DFT results

At the scalar-relativistic r2SCAN level, a two-atom system of uncharged Mo and Ba in free space (lowest-energy state found, separate α and β spatial orbitals) shows a spin-squared expectation value ⟨S²⟩ at 0.8 Å of 0.00, a spin-squared expectation value ⟨S²⟩ at 0.9 Å of 0.00, a spin-squared expectation value ⟨S²⟩ at 1 Å of 0.00, a spin-squared expectation value ⟨S²⟩ at 1.1 Å of 0.00, a spin-squared expectation value ⟨S²⟩ at 1.2 Å of 2.01 and a spin-squared expectation value ⟨S²⟩ at 1.3 Å of 2.01.
At the r2SCAN+rVV10 level, polar orthorhombic (Pca21) HfO2 with Ti on 12.5% of the cation sites ((111) film at 0% biaxial strain, one quasi-random Hf28Ti4O64 cell, single domain, axis 1 the long one and 3 along the polarization as counted from fluorite) (remark: not checked against measurements) shows a piezoelectric stress coefficient e33 of -1.88 C m⁻², a piezoelectric stress coefficient e31 of -3.01 C m⁻², a piezoelectric stress coefficient e32 of -2.12 C m⁻², a piezoelectric stress coefficient e15 of -0.52 C m⁻² and a piezoelectric stress coefficient e24 of 0.68 C m⁻².